First-principles data

Calculations on LaAuAl3Ga3 (P4mm) with DFT (r2SCAN) yield a formation energy of -0.48 eV/atom.
With DFT (PBEsol), we obtain for Mo2Si5C7 (R3m) a formation energy of 0.00 eV/atom.
With hybrid DFT (HSE06), we obtain for GaPd2Y (No. 62) (remark: doubtful: it includes the strain energy of another functional's geometry) a formation energy of -1.06 eV/atom.
Calculations on VMgN2 (No. 166) with SevenNet-0 (machine-learned potential) yield a formation energy of -1.00 eV/atom.
Calculations on AuRbS2 (No. 127) with r2SCAN+rVV10 yield a formation energy of -0.75 eV/atom.
Calculations on Sc4TiN5 (I4/mmm) with hybrid DFT (HSE06) (remark: doubtful: it includes the strain energy of another functional's geometry) yield a formation energy of -2.03 eV/atom.
Calculations on MnNiCu2 (I-4m2) with OFR2 (remark: doubtful: it includes the strain energy of another functional's geometry) yield a formation energy of -0.02 eV/atom.
With DFT (r2SCAN), we obtain for beta-copper divanadate (No. 15) (remark: not the ground state) a formation energy of -1.89 eV/atom.
Calculations on Ir3Cu2 (R-3m) with hybrid DFT (HSE06) (remark: doubtful: it includes the strain energy of another functional's geometry) yield a formation energy of 0.11 eV/atom.
With hybrid DFT (HSE06), we obtain for Zn5SeTe4 (No. 119) a formation energy of -0.66 eV/atom.
With PET-OMAD-S (machine-learned potential), we obtain for Sc4Y (No. 139) a formation energy of 0.06 eV/atom.
Calculations on Au5Ta (No. 12) with r2SCAN+SOC (remark: doubtful: it includes the strain energy of another functional's geometry) yield a formation energy of 0.00 eV/atom.
With vdW-DF-C09, we obtain for TaTi8 (No. 139) (remark: doubtful: it includes the strain energy of another functional's geometry) a formation energy of 0.09 eV/atom.
With DFT (r2SCAN), we obtain for Sc2NbVO8 (Amm2) a formation energy of -3.21 eV/atom.
With DFT (LDA), we obtain for Ca5S4Se (No. 12) (remark: doubtful: it includes the strain energy of another functional's geometry) a formation energy of -2.29 eV/atom.
Calculations on GaAuSc (No. 194) with r2SCAN+SOC (remark: doubtful: it includes the strain energy of another functional's geometry) yield a formation energy of -0.83 eV/atom.
With DFT (PBEsol), we obtain for V2ZrN4 (No. 63) a formation energy of -1.25 eV/atom.
Calculations on AgMgCl3 (No. 11) with BEEF-vdW (remark: doubtful: it includes the strain energy of another functional's geometry) yield a formation energy of -1.40 eV/atom.
With OFR2, we obtain for Au5Ag3Li3 (No. 8) (remark: doubtful: it includes the strain energy of another functional's geometry) a formation energy of -0.30 eV/atom.
Calculations on K5H3F2 (No. 12) with SevenNet-0+D3(BJ) (machine-learned potential) yield a formation energy of -1.26 eV/atom.
Calculations on CdMgTeS (No. 8) with DFT (PBEsol) yield a formation energy of -0.76 eV/atom.
Calculations on Ir5Ti (No. 65) with DFT (r2SCAN) yield a formation energy of -0.49 eV/atom.
Calculations on RuMoV (No. 129) with rev-vdW-DF2 (remark: doubtful: it includes the strain energy of another functional's geometry) yield a formation energy of -0.10 eV/atom.
With vdW-DF3-opt1, we obtain for CN (No. 58) (remark: doubtful: it includes the strain energy of another functional's geometry) a formation energy of 0.20 eV/atom.